{"formula": "Hg2ZnTe3", "sg": "Imm2", "case": "(010) surface, 20.6 Å film", "xc": "r2SCAN", "IP [eV]": 5.16}
{"formula": "YLuCl6", "sg": "C2", "case": "2D form, 4 layers", "xc": "PBE+D3(BJ)", "IP [eV]": 8.13}
{"formula": "germanium phosphide (GeP)", "case": "2D form", "xc": "HSE06", "IP [eV]": 6.06}
{"formula": "4H-germanium", "case": "(0001) surface, 13.3 Å film, hydrogen-capped", "xc": "PBE", "IP [eV]": 4.40}
{"formula": "akimotoite (magnesium metasilicate)", "sg": "R-3", "case": "(11-20) surface, 7.1 Å film", "xc": "PBE+D3", "IP [eV]": 6.64}
{"formula": "Zn6SSe5", "sg": "Cm", "case": "(010) surface, 18.1 Å film", "xc": "HSE06@PBE", "IP [eV]": 6.42}
{"formula": "CaPbTe2", "case": "(11-20)-oriented film, about 9 Å thick ({110} on the underlying cubic axes), with S for the outermost Te", "xc": "HSE06@PBE", "IP [eV]": 4.89}
{"formula": "bismuth sulfide (Bi2S3)", "sg": "R-3m", "case": "2D form, 2 layers", "xc": "PBE+D3(BJ)", "IP [eV]": 6.03}
{"formula": "chromium(III) chloride (CrCl3)", "case": "Cr-site Ti in a sheet, 1 in 8", "xc": "revPBE", "IP [eV]": 5.37}
{"formula": "InAlN2", "sg": "I-42d", "case": "(110) surface, 6.6 Å film", "xc": "PBE0@PBE", "IP [eV]": 6.46}
{"formula": "SnGeSi4", "sg": "Imm2", "case": "(010) surface, 8.0 Å film, hydrogen-capped", "xc": "HSE06@PBE", "IP [eV]": 4.82}
{"formula": "hexagonal cadmium telluride", "case": "(11-20) surface, 9.4 Å film", "experiment": "CdTe (F-43m): ionisation energy = 5.8 eV", "xc": "PBE+D3(BJ)", "IP [eV]": 5.42}
{"formula": "β-sodium thiophosphate", "case": "(001) surface, 10.4 Å film", "xc": "PBE+D3(BJ)", "IP [eV]": 5.76}
{"formula": "BiSb3Se2Te4", "sg": "Cm", "case": "(010) surface, 4.2 Å film", "xc": "PBE", "IP [eV]": 5.10}
{"formula": "HgZnS2", "sg": "P3m1", "case": "(11-20) surface, 7.9 Å film", "xc": "PBE", "IP [eV]": 5.90}
{"formula": "InBP2", "sg": "R3m", "case": "(11-20) surface, 7.3 Å film", "xc": "r2SCAN", "IP [eV]": 5.17}
{"formula": "MgO", "sg": "Fm-3m", "case": "(001) surface, 12.6 Å film", "experiment": "MgO (Fm-3m): ionisation energy = 9.1 eV (UPS)", "xc": "HSEsol", "IP [eV]": 6.21}
{"formula": "platinum diselenide (PtSe2)", "case": "2D form", "xc": "PBE", "IP [eV]": 5.71}
{"formula": "HfSnO4", "sg": "P2_1/c", "case": "(001) surface, 8.1 Å film", "xc": "PBEsol", "IP [eV]": 6.58}
{"formula": "gallium telluride (GaTe)", "case": "2D form", "xc": "PBEsol", "IP [eV]": 5.36}
{"formula": "SiGe2N4", "sg": "P21/m", "case": "(010) surface, 4.5 Å film", "xc": "WC", "IP [eV]": 5.94}
{"formula": "SiO2", "case": "(0001) film, about 7 Å thick", "xc": "HSE06@PBE", "IP [eV]": 9.89}
{"formula": "Zn2STe", "sg": "R3m", "case": "(11-20) surface, 8.1 Å film", "xc": "PBEsol", "IP [eV]": 5.48}
{"formula": "Sn2GeSeTe2", "sg": "P3m1", "case": "(11-20) surface, 4.3 Å film", "xc": "PBEsol", "IP [eV]": 4.80}
{"formula": "In3P2Sb", "sg": "P3m1", "case": "(11-20) surface, 8.7 Å film", "xc": "HSE06", "IP [eV]": 5.32}
{"formula": "CaH4CdO4", "case": "neutral vacant H site (site 2 of 2) in a sheet, 20-atom cell", "xc": "RPBE", "remark": "doubtful", "IP [eV]": 4.66}
{"formula": "SrPSe3", "case": "sheet", "xc": "PBEsol", "IP [eV]": 5.85}
{"formula": "chalcopyrite zinc germanium phosphide", "case": "(110) surface, 5.8 Å film", "xc": "LDA", "IP [eV]": 5.42}
{"formula": "PbBrI", "sg": "P3m1", "case": "2D form, 2 layers", "xc": "PBEsol", "remark": "doubtful", "IP [eV]": 6.16}
{"formula": "InGaAl3As5", "sg": "Imm2", "case": "(100) surface, 4.1 Å film", "xc": "PBEsol+D3(BJ)", "IP [eV]": 5.18}
{"formula": "zabuyelite (Li2CO3)", "sg": "C2/c", "case": "(001) surface, 5.8 Å film", "xc": "HSE06@PBE", "IP [eV]": 7.43}
{"formula": "InGaS2", "sg": "R3m", "case": "sheet, 1 layer", "xc": "PBE+D4", "remark": "doubtful", "IP [eV]": 6.53}